According to DFT (PBEsol), Ni2Pd3AuZn6 (I4mm) has an E_f of -0.41 eV/atom.
At the hybrid DFT (HSE06) level, substitutional sulfur on the nitrogen site (S_N) (site 1 of 4) in HfZr7N8 (P-6m2) (dopant: S, 3.12%) shows a near-Fermi-level density of states (DOS, window half-width ≈ 0.4 eV) of 0.215 states/eV per atom.
At the SevenNet-l3i5 (machine-learned potential) level, TaWCo4(10-10) surface (P-3m1) (8.1 Å thick film) shows a specific surface energy of 2.39 J/m².
According to DFT (r2SCAN), a 2D slab of ThOHCl (R-3m) (thickness 1 layer) has a hole effective mass (harmonic mean over directions) of 1.572 m₀.
At the DFT (r2SCAN) level, a 2D slab of In6TeS2Se3 (Cm) (thickness 1 layer) shows a hole effective mass (harmonic mean over directions) of 0.315 m₀.
According to DFT (r2SCAN), Y2ScHf3Ir6 (Immm) has a near-Fermi-level density of states (DOS, window half-width ≈ 0.4 eV) of 0.595 states/eV per atom, a VRH shear modulus G of 38.33 GPa, a Young's modulus E in the Hill approximation of 107.3 GPa, an excess enthalpy over a mechanical mixture of I4/mmm ScHfIr2 and I4/mmm YHfIr2 of 4.639 meV per atom, a VRH Poisson's ratio of 0.400 and a longitudinal sound speed in the polycrystalline material of 3.956 km s⁻¹.
At the DFT (r2SCAN) level, MgSc2InN (P4/mmm) shows a near-Fermi-level density of states (DOS, window half-width ≈ 0.4 eV) of 0.199 states/eV per atom.
At the MACE-MPA-0 (machine-learned potential) level, Co5Pt6Ni(001) surface (Immm) (16.9 Å thick film) shows a specific surface energy of 2.14 J/m².